Formula & System & Method & Remark & Result \\
\hline
gas-phase reaction Si(CH2SiMe3)F3 → SiF3 + CH2SiMe3 & - & a collision-limit estimate on ωB97M(2)//PBE0-D3(BJ) & not checked against measurements & log₁₀ of the upper-bound high-pressure-limit rate coefficient in s⁻¹ at 200 °C -27.9; log₁₀ of the upper-bound high-pressure-limit rate coefficient in s⁻¹ at 300 °C -19.6; log₁₀ of the upper-bound high-pressure-limit rate coefficient in s⁻¹ at 400 °C -13.7 \\
gas-phase reaction Nb(NtBu)Br3 → Nb(NtBu)Br2 + Br & - & a collision-limit estimate on r²SCAN-D4//PBE0-D3(BJ) & not checked against measurements & log₁₀ of the upper-bound high-pressure-limit rate coefficient in s⁻¹ at 200 °C -24.5; log₁₀ of the upper-bound high-pressure-limit rate coefficient in s⁻¹ at 300 °C -17.0; log₁₀ of the upper-bound high-pressure-limit rate coefficient in s⁻¹ at 400 °C -11.8 \\
the gas-phase reaction PH2 → PH + H & - & a collision-limit estimate on ωB97M(2)//PBE0-D3(BJ) & not checked against measurements & log₁₀ of the upper-bound high-pressure-limit rate coefficient in s⁻¹ at 200 °C -19.6; log₁₀ of the upper-bound high-pressure-limit rate coefficient in s⁻¹ at 300 °C -13.4; log₁₀ of the upper-bound high-pressure-limit rate coefficient in s⁻¹ at 400 °C -9.1 \\
gas-phase reaction YCl2(SMe) → YCl2 + SMe & - & a collision-limit estimate on ωB97M(2)//PBE0-D3(BJ) & not checked against measurements & log₁₀ of the upper-bound high-pressure-limit rate coefficient in s⁻¹ at 200 °C -21.3; log₁₀ of the upper-bound high-pressure-limit rate coefficient in s⁻¹ at 300 °C -14.3; log₁₀ of the upper-bound high-pressure-limit rate coefficient in s⁻¹ at 400 °C -9.5 \\
the gas-phase reaction GeMe3(CH2Ph) → GeMe3 + CH2Ph & - & a collision-limit estimate on ωB97M(2)//PBE0-D3(BJ) & not checked against measurements & log₁₀ of the upper-bound high-pressure-limit rate coefficient in s⁻¹ at 200 °C -13.4; log₁₀ of the upper-bound high-pressure-limit rate coefficient in s⁻¹ at 300 °C -7.6; log₁₀ of the upper-bound high-pressure-limit rate coefficient in s⁻¹ at 400 °C -3.5 \\
gas-phase reaction WCl(NMe2)5 → W(NMe2)5 + Cl & - & a collision-limit estimate on r²SCAN-D4//PBE0-D3(BJ) & not checked against measurements; the functionals disagree widely & log₁₀ of the upper-bound high-pressure-limit rate coefficient in s⁻¹ at 200 °C -24.4; log₁₀ of the upper-bound high-pressure-limit rate coefficient in s⁻¹ at 300 °C -17.2; log₁₀ of the upper-bound high-pressure-limit rate coefficient in s⁻¹ at 400 °C -12.1 \\
gas-phase reaction SeH(NiPr2) → SeH + NiPr2 & - & a collision-limit estimate on r²SCAN-D4//PBE0-D3(BJ) & not checked against measurements & log₁₀ of the upper-bound high-pressure-limit rate coefficient in s⁻¹ at 200 °C -0.3; log₁₀ of the upper-bound high-pressure-limit rate coefficient in s⁻¹ at 300 °C 2.9; log₁₀ of the upper-bound high-pressure-limit rate coefficient in s⁻¹ at 400 °C 5.2 \\
gas-phase reaction As(OiPr)3 → As(OiPr)2 + OiPr & - & a collision-limit estimate on CCSD(T)//PBE0-D3(BJ) & not checked against measurements & log₁₀ of the upper-bound high-pressure-limit rate coefficient in s⁻¹ at 200 °C -17.1; log₁₀ of the upper-bound high-pressure-limit rate coefficient in s⁻¹ at 300 °C -10.6; log₁₀ of the upper-bound high-pressure-limit rate coefficient in s⁻¹ at 400 °C -6.0 \\
the gas-phase reaction B(NH2)2(NMe2) → B(NH2)(NMe2) + NH2 & - & a collision-limit estimate on ωB97M-V//PBE0-D3(BJ) & not checked against measurements & log₁₀ of the upper-bound high-pressure-limit rate coefficient in s⁻¹ at 200 °C -38.9; log₁₀ of the upper-bound high-pressure-limit rate coefficient in s⁻¹ at 300 °C -28.8; log₁₀ of the upper-bound high-pressure-limit rate coefficient in s⁻¹ at 400 °C -21.8 \\
the gas-phase reaction GeH2(CO) → GeH2 + CO & - & a collision-limit estimate on ωB97M-V//PBE0-D3(BJ) & not checked against measurements & log₁₀ of the upper-bound high-pressure-limit rate coefficient in s⁻¹ at 200 °C 9.8; log₁₀ of the upper-bound high-pressure-limit rate coefficient in s⁻¹ at 300 °C 11.0; log₁₀ of the upper-bound high-pressure-limit rate coefficient in s⁻¹ at 400 °C 11.8 \\
gas-phase reaction [Be(NEtMe)2]2 → 2 Be(NEtMe)2 & - & a collision-limit estimate on r²SCAN-D4//PBE0-D3(BJ) & not checked against measurements & log₁₀ of the upper-bound high-pressure-limit rate coefficient in s⁻¹ at 200 °C -2.3; log₁₀ of the upper-bound high-pressure-limit rate coefficient in s⁻¹ at 300 °C 1.8; log₁₀ of the upper-bound high-pressure-limit rate coefficient in s⁻¹ at 400 °C 4.6 \\
gas-phase reaction NiCl2(CO) → NiCl2 + CO & - & a collision-limit estimate on r²SCAN-D4//PBE0-D3(BJ) & not checked against measurements; a ground state's spin is unsure & log₁₀ of the upper-bound high-pressure-limit rate coefficient in s⁻¹ at 200 °C 7.8; log₁₀ of the upper-bound high-pressure-limit rate coefficient in s⁻¹ at 300 °C 9.2; log₁₀ of the upper-bound high-pressure-limit rate coefficient in s⁻¹ at 400 °C 10.2 \\
the gas-phase reaction [IrCl(PF3)2]2 → 2 IrCl(PF3)2 & - & a collision-limit estimate on PBE0-D3(BJ) & not checked against measurements & log₁₀ of the upper-bound high-pressure-limit rate coefficient in s⁻¹ at 200 °C -2.8; log₁₀ of the upper-bound high-pressure-limit rate coefficient in s⁻¹ at 300 °C 1.1; log₁₀ of the upper-bound high-pressure-limit rate coefficient in s⁻¹ at 400 °C 3.9 \\
gas-phase reaction Sn(NEtMe)2 → Sn(NEtMe) + NEtMe & - & a collision-limit estimate on ωB97M-V//PBE0-D3(BJ) & not checked against measurements & log₁₀ of the upper-bound high-pressure-limit rate coefficient in s⁻¹ at 200 °C -6.7; log₁₀ of the upper-bound high-pressure-limit rate coefficient in s⁻¹ at 300 °C -1.9; log₁₀ of the upper-bound high-pressure-limit rate coefficient in s⁻¹ at 400 °C 1.4 \\
gas-phase reaction SiF2 → SiF + F & - & a collision-limit estimate on ωB97M-V//PBE0-D3(BJ) & not checked against measurements & log₁₀ of the upper-bound high-pressure-limit rate coefficient in s⁻¹ at 200 °C -54.8; log₁₀ of the upper-bound high-pressure-limit rate coefficient in s⁻¹ at 300 °C -42.3; log₁₀ of the upper-bound high-pressure-limit rate coefficient in s⁻¹ at 400 °C -33.5 \\
gas-phase reaction WF5(SMe) → WF5 + SMe & - & a collision-limit estimate on r²SCAN-D4//PBE0-D3(BJ) & not checked against measurements & log₁₀ of the upper-bound high-pressure-limit rate coefficient in s⁻¹ at 200 °C -9.0; log₁₀ of the upper-bound high-pressure-limit rate coefficient in s⁻¹ at 300 °C -4.1; log₁₀ of the upper-bound high-pressure-limit rate coefficient in s⁻¹ at 400 °C -0.6 \\
the gas-phase reaction ReO3(OEt) → ReO3 + OEt & - & a collision-limit estimate on CCSD(T)//PBE0-D3(BJ) & not checked against measurements & log₁₀ of the upper-bound high-pressure-limit rate coefficient in s⁻¹ at 200 °C -25.5; log₁₀ of the upper-bound high-pressure-limit rate coefficient in s⁻¹ at 300 °C -17.6; log₁₀ of the upper-bound high-pressure-limit rate coefficient in s⁻¹ at 400 °C -12.1 \\
the gas-phase reaction Rh(hfac)(chd) → Rh(hfac) + chd & chd: 1,3-cyclohexadiene, hfac: hexafluoroacetylacetonato & a collision-limit estimate on CCSD(T)//PBE0-D3(BJ) & not checked against measurements; a ground state's spin is unsure & log₁₀ of the upper-bound high-pressure-limit rate coefficient in s⁻¹ at 200 °C -17.6; log₁₀ of the upper-bound high-pressure-limit rate coefficient in s⁻¹ at 300 °C -10.9; log₁₀ of the upper-bound high-pressure-limit rate coefficient in s⁻¹ at 400 °C -6.1 \\
gas-phase reaction ReCp(C2Me2)(CO)2 → ReCp(CO)2 + butyne & C2Me2: 2-butyne, butyne: 2-butyne & a collision-limit estimate on r²SCAN-D4//PBE0-D3(BJ) & not checked against measurements & log₁₀ of the upper-bound high-pressure-limit rate coefficient in s⁻¹ at 200 °C -4.6; log₁₀ of the upper-bound high-pressure-limit rate coefficient in s⁻¹ at 300 °C -0.5; log₁₀ of the upper-bound high-pressure-limit rate coefficient in s⁻¹ at 400 °C 2.3 \\
gas-phase reaction Ti(NMe2)3(NiPr2) → Ti(NMe2)3 + NiPr2 & - & a collision-limit estimate on ωB97M-V//PBE0-D3(BJ) & not checked against measurements & log₁₀ of the upper-bound high-pressure-limit rate coefficient in s⁻¹ at 200 °C -14.1; log₁₀ of the upper-bound high-pressure-limit rate coefficient in s⁻¹ at 300 °C -8.0; log₁₀ of the upper-bound high-pressure-limit rate coefficient in s⁻¹ at 400 °C -3.8 \\
gas-phase reaction Si(OMe)3(SH) → Si(OMe)3 + SH & - & a collision-limit estimate on PBE0-D3(BJ) & not checked against measurements & log₁₀ of the upper-bound high-pressure-limit rate coefficient in s⁻¹ at 200 °C -25.9; log₁₀ of the upper-bound high-pressure-limit rate coefficient in s⁻¹ at 300 °C -18.3; log₁₀ of the upper-bound high-pressure-limit rate coefficient in s⁻¹ at 400 °C -12.9 \\
gas-phase reaction Cd(NMe2) → Cd + NMe2 & - & a collision-limit estimate on CCSD(T)//PBE0-D3(BJ) & not checked against measurements; a large T1 diagnostic; at the collision or kT/h limit & log₁₀ of the upper-bound high-pressure-limit rate coefficient in s⁻¹ at 200 °C 13.0; log₁₀ of the upper-bound high-pressure-limit rate coefficient in s⁻¹ at 300 °C 13.1 \\
gas-phase reaction CoI → Co + I & - & a collision-limit estimate on PBE0-D3(BJ) & not checked against measurements; spin-orbit coupling is treated only roughly & log₁₀ of the upper-bound high-pressure-limit rate coefficient in s⁻¹ at 200 °C -12.5; log₁₀ of the upper-bound high-pressure-limit rate coefficient in s⁻¹ at 300 °C -7.7; log₁₀ of the upper-bound high-pressure-limit rate coefficient in s⁻¹ at 400 °C -4.4 \\
the gas-phase reaction Ag(iPr-amd) → Ag + iPr-amd & iPr-amd: N,N'-diisopropylacetamidinato & a collision-limit estimate on r²SCAN-D4//PBE0-D3(BJ) & not checked against measurements & log₁₀ of the upper-bound high-pressure-limit rate coefficient in s⁻¹ at 200 °C -3.8; log₁₀ of the upper-bound high-pressure-limit rate coefficient in s⁻¹ at 300 °C -0.2; log₁₀ of the upper-bound high-pressure-limit rate coefficient in s⁻¹ at 400 °C 2.4 \\